Simulation summary

Task: estimate the PET-OMat-S (machine-learned potential) result for Au2PdInSb (P3m1).
Answer: bulk modulus 78 GPa

Q: What does PBEsol give for ordered In0.2Al0.8As0.8Sb0.2 (Imm2)?
A: The bulk modulus is 64 GPa.

Q: What does HSE06 give for Cl4Cu2KTl (I222) (remark: doubtful)?
A: The bulk modulus is 13 GPa.

Task: estimate the PBEsol+U result for F6SrW (P312).
Answer: bulk modulus 27 GPa

Q: What does PET-OMat-S (machine-learned potential) give for AgRhRuZr (F-43m)?
A: The bulk modulus is 163 GPa.

Task: estimate the EAM (force field) result for Fe2Pd3Au (P4/mmm).
Answer: bulk modulus 170 GPa

Q: What does EAM (force field) give for Ti2ZrAl5 (I4/mmm)?
A: The bulk modulus is 75 GPa.

Task: estimate the PET-OMat-S (machine-learned potential) result for B6ScW2 (P6/mmm).
Answer: bulk modulus 261 GPa